First-principles data

HfIn4C4 (P-3m1), share: 40 by HSE06 with 40% exact exchange -> energy gap Eg from HSE06 with a mixing parameter of 40% 0.17 eV